r²SCAN run on monoclinic Al3Nb2Hf4C3 (C2/c, #15), neutral hydrogen interstitial, vs. pure elements, 24 atoms/cell finished: formation energy = -0.52 eV